With r²SCAN, we obtain for LiNiAl [Fdd2, No. 43] a crystallographic density Dx of 4.27 g cm⁻³, an energy relative to the most stable decomposition products of 202 meV atom⁻¹, an E_coh of 3.52 eV/atom and a DOS at EF of 0.35 per eV per atom.
With r2SCAN+D4, we obtain for C2H4O2Se2 [P21, No. 4] a mean atomic volume of 15.8 Å3/atom.
With r²SCAN, we obtain for SrAcAsTe [R3m] a magnetic moment of 0.00 μB per atom.
With HSE06, we obtain for diantimony tritelluride (Sb2Te3) [C2/m, No. 12] a computed VBM–CBM gap of 0.52 eV. Experiment gives Sb2Te3 (phase not stated) a band gap of 0.3 eV (thermal gap, slowly crystallized samples; zero gap also reported).
Calculations on bismuth monosulfide (BiS) [C2/m, No. 12] with r2SCAN+rVV10 yield a crystallographic density Dx of 7.32 g cm⁻³, an energy relative to the most stable decomposition products of 132 meV atom⁻¹, an E_coh of 3.06 eV/atom and a DOS at EF of 0.14 per eV per atom. When BiS (phase not stated) is measured, the density is 7.7 g/cm³.
With r2SCAN+rVV10, we obtain for RbBiTi2O6 [R3m, No. 160] a crystallographic density Dx of 6.38 g cm⁻³, an energy relative to the most stable decomposition products of 49 meV atom⁻¹ and an E_coh of 5.69 eV/atom.
Calculations on MgPdAs [Pnma, No. 62] with r²SCAN yield a mean atomic volume of 17.2 Å3/atom.
With r²SCAN, we obtain for LiCrSe2 [P-3m1, No. 164] a crystallographic density Dx of 4.88 g cm⁻³, an energy relative to the most stable decomposition products of -61 meV atom⁻¹ and an E_coh of 3.65 eV/atom.
Calculations on ordered K1.5Li0.5PtO3 [C2/m, No. 12] with PBE yield a mean atomic volume of 13.1 Å3/atom.
With r²SCAN, we obtain for ZrCoSn [P-62m, No. 189] a crystallographic density Dx of 8.44 g cm⁻³, an energy relative to the most stable decomposition products of 20 meV atom⁻¹, an E_coh of 5.00 eV/atom and a DOS at EF of 0.22 per eV per atom.
With r²SCAN, we obtain for PbHgF6 [R-3, No. 148] a crystallographic density Dx of 6.78 g cm⁻³, an energy relative to the most stable decomposition products of -11 meV atom⁻¹ and an E_coh of 2.97 eV/atom.
With r2SCAN+rVV10, we obtain for Tl2GeTe5 [P4/mbm, No. 127] a magnetic moment of 0.00 μB per atom.
Calculations on Nb2Co [I4/mcm, No. 140] with r²SCAN yield a mean atomic volume of 15.4 Å3/atom.
Calculations on Be2B2O5 [C2/c, No. 15] with r²SCAN yield a bulk modulus of 119 GPa.
Calculations on KCoF4 [R3m, No. 160] with HSE06 yield a ΔEf of -2.49 eV/atom.
With r²SCAN, we obtain for GdCo4ZnSi3 [P4/mmm, No. 123] a ΔEf of -0.50 eV/atom.